DFT results

When O vacancy in the vicinity of the a-InGaZnO4/a-SiO2 interface (model no. 2) (5.7 Å into the amorphous SiO2 from interface 1, at a site bonded to 2 Si) is calculated with HSE06 (remark: one site in one model; a metastable level; this method missed its lab check; includes rebonding), the vertical level above valence band of amorphous InGaZnO4 (charge +1 to 0) is 2.55 eV, the relaxation energy after the vertical transition (charge +1 to 0) is 2.18 eV and the mass-weighted displacement ΔQ between the charge states (+1/0) is 3.1 amu^½ Å. We ran RPBE//rev-vdW-DF2 on the elementary step SiHBr* + * → SiBr* + H* on Mo3Si(110) with Si termination (remark: not checked against measurements) and found that its reaction energy (each species adsorbed separately) is 0.25 eV.